r²SCAN predicts that Mg<sub>2</sub>OsH<sub>6</sub> [Fm-3m] has a mean atoms-in-molecules (AIM) charge on Mg of 1.70 e, a mean atoms-in-molecules (AIM) charge on Os of -0.49 e and a mean atoms-in-molecules (AIM) charge on H of -0.49 e.

r²SCAN predicts that Ca<sub>2</sub>Pt<sub>3</sub>Si<sub>5</sub> [Ibam] has an optical dielectric constant (real part, 633 nm) of -2.0 and an Im(ε) at 633 nm of 13.

r2SCAN+U gives Na<sub>2</sub>CoFeF<sub>8</sub> [Cmmm] a J<sub>s</sub> of 0.076 T.

r2SCAN+rVV10 gives ScTe<sub>5</sub> [Cmcm] a D(E<sub>F</sub>) with spin-orbit interaction of 0.27 per eV per atom.

r2SCAN+rVV10 shifted to the HSE06 gap gives SrSn2I6 [C2/m] a long-wavelength index of refraction of 2.35, an ion-clamped dielectric constant of 5.53, a refractive index at a wavelength of 589 nm of 2.54, a long-wavelength birefringence of 0.066, a 589 nm birefringence of 0.091 and an Abbe number (ν<sub>d</sub>) of 8.5.

r²SCAN gives Hf<sub>2</sub>GeSb [P6<sub>3</sub>/mmc] a plasma energy of 3.87 eV, an rms Fermi velocity ⟨v_F²⟩^(1/2) of 4.81 ×10⁵ m/s, a bulk resistivity × electron mean free path of 16.7 ×10⁻¹⁶ Ω m², a minimum plasma frequency of 2.16 eV, a max. plasma freq. of 4.48 eV and a ρλ product along the best axis of 12.4 ×10⁻¹⁶ Ω m².

r2SCAN+rVV10 gives Rb<sub>2</sub>Ag<sub>2</sub>ZrS<sub>4</sub> [C222] an energy above hull (E<sub>hull</sub>) of 17 meV/atom, a cohesive energy per atom of 4.11 eV atom⁻¹ and a calculated density of 4.15 g/cm³.

r²SCAN predicts that ScAlB<sub>4</sub> [Pbam] has an ε<sub>2</sub> at 0.5 eV excluding the intraband (Drude) term of 68, an ε<sub>2</sub> at 0.75 eV excluding the intraband (Drude) term of 42, an ε<sub>2</sub> at 1 eV excluding the intraband (Drude) term of 23, an ε<sub>2</sub> at 1.25 eV excluding the intraband (Drude) term of 16, an ε<sub>2</sub> at 1.5 eV excluding the intraband (Drude) term of 15 and an ε<sub>2</sub> at 2 eV excluding the intraband (Drude) term of 11.